Calculated properties

r2SCAN predicts that Dy2(CO3)3 (I213) has an electron occupation of the 5d subshell per dysprosium atom of 1.1, an occupied Dy 5d band center relative to the valence band maximum of -3.02 eV, an electron occupation of the 2p subshell per carbon atom of 1.4, an occupied C 2p band center relative to the valence band maximum of -5.25 eV, an electron occupation of the 2p subshell per oxygen atom of 4.7 and an occupied O 2p band center relative to the valence band maximum of -2.52 eV.

r2SCAN predicts that AuAsO4 (C2/c) has an electron occupation of the 5d subshell per gold atom of 8.8, an occupied Au 5d band center relative to the valence band maximum of -3.30 eV, an electron occupation of the 4s subshell per arsenic atom of 0.6, an occupied As 4s band center relative to the valence band maximum of -9.10 eV, an electron occupation of the 4p subshell per arsenic atom of 1.2 and an occupied As 4p band center relative to the valence band maximum of -5.11 eV.

r2SCAN gives CaSbO2I (Cmcm) an electron occupation of the 5s subshell per antimony atom of 1.6, an occupied Sb 5s band center relative to the valence band maximum of -6.53 eV, an electron occupation of the 5p subshell per antimony atom of 1.6, an occupied Sb 5p band center relative to the valence band maximum of -3.99 eV, an electron occupation of the 2p subshell per oxygen atom of 5.1 and an occupied O 2p band center relative to the valence band maximum of -3.53 eV.

r2SCAN gives ZrPd8Al2 (Immm) an electron occupation of the 4d subshell per zirconium atom of 2.7, an EF-referenced center of mass of the occupied Zr 4d partial DOS of -3.14 eV, an electron occupation of the 4d subshell per palladium atom of 9.3, an EF-referenced center of mass of the occupied Pd 4d partial DOS of -3.09 eV, an electron occupation of the 3p subshell per aluminum atom of 2.0 and an EF-referenced center of mass of the occupied Al 3p partial DOS of -3.61 eV.

r2SCAN predicts that PrSbO4 (P21/c) has an electron occupation of the 5d subshell per praseodymium atom of 1.1, an occupied Pr 5d band center relative to the valence band maximum of -2.16 eV, an electron occupation of the 5s subshell per antimony atom of 0.7, an occupied Sb 5s band center relative to the valence band maximum of -7.74 eV, an electron occupation of the 5p subshell per antimony atom of 1.1 and an occupied Sb 5p band center relative to the valence band maximum of -4.28 eV.

r2SCAN gives La2Pd4AuSi3 (P-4m2) an electron occupation of the 5d subshell per lanthanum atom of 2.1, an EF-referenced center of mass of the occupied La 5d partial DOS of -2.71 eV, an electron occupation of the 4f subshell per lanthanum atom of 0.2, an EF-referenced center of mass of the occupied La 4f partial DOS of -2.16 eV, an electron occupation of the 4d subshell per palladium atom of 9.2 and an EF-referenced center of mass of the occupied Pd 4d partial DOS of -3.69 eV.

r2SCAN predicts that YPt5Ge (P4/mmm) has an electron occupation of the 4p subshell per germanium atom of 2.8 and an EF-referenced center of mass of the occupied Ge 4p partial DOS of -4.77 eV.

r2SCAN predicts that Sc2NiRh (P4/mmm) has an electron occupation of the 3d subshell per scandium atom of 1.9, an EF-referenced center of mass of the occupied Sc 3d partial DOS of -2.45 eV, an electron occupation of the 3d subshell per nickel atom of 8.9, an EF-referenced center of mass of the occupied Ni 3d partial DOS of -2.12 eV, an electron occupation of the 4d subshell per rhodium atom of 8.4 and an EF-referenced center of mass of the occupied Rh 4d partial DOS of -2.92 eV.

r²SCAN+rVV10 gives Te2SO7 (Pmn21) an electron occupation of the 2p subshell per oxygen atom of 4.9 and an occupied O 2p band center relative to the valence band maximum of -3.20 eV.

r2SCAN gives MgPdAgIn (F-43m) an electron occupation of the 5p subshell per indium atom of 2.9 and an EF-referenced center of mass of the occupied In 5p partial DOS of -3.10 eV.

r²SCAN+rVV10 predicts that PbGa2Cl6 (C2/c) has an electron occupation of the 3p subshell per chlorine atom of 5.4 and an occupied Cl 3p band center relative to the valence band maximum of -2.57 eV.

r2SCAN gives Ag4Ga2Al (P-1) an electron occupation of the 3p subshell per aluminum atom of 2.3 and an EF-referenced center of mass of the occupied Al 3p partial DOS of -4.05 eV.

r²SCAN+rVV10 gives C6H6OS4 (Cc) an electron occupation of the 2p subshell per carbon atom of 2.7, an occupied C 2p band center relative to the valence band maximum of -5.48 eV, an electron occupation of the 1s subshell per hydrogen atom of 0.7, an occupied H 1s band center relative to the valence band maximum of -5.56 eV, an electron occupation of the 2p subshell per oxygen atom of 4.5 and an occupied O 2p band center relative to the valence band maximum of -4.49 eV.

r²SCAN+U gives Ba3Sr5Cu4Co4O24 (Cm) an electron occupation of the 2p subshell per oxygen atom of 5.0 and an EF-referenced center of mass of the occupied O 2p partial DOS of -2.19 eV.

r2SCAN predicts that CaPd4In6 (P-6m2) has an electron occupation of the 4d subshell per palladium atom of 9.4, an EF-referenced center of mass of the occupied Pd 4d partial DOS of -3.22 eV, an electron occupation of the 5s subshell per indium atom of 1.1, an EF-referenced center of mass of the occupied In 5s partial DOS of -5.64 eV, an electron occupation of the 5p subshell per indium atom of 2.1 and an EF-referenced center of mass of the occupied In 5p partial DOS of -3.28 eV.

r²SCAN+rVV10 gives La6SnP4 (Cmcm) an electron occupation of the 5d subshell per lanthanum atom of 2.0, an electron occupation of the 4f subshell per lanthanum atom of 0.1, an EF-referenced center of mass of the occupied La 4f partial DOS of -1.89 eV, an electron occupation of the 5s subshell per tin atom of 1.4, an EF-referenced center of mass of the occupied Sn 5s partial DOS of -6.75 eV and an electron occupation of the 5p subshell per tin atom of 3.1.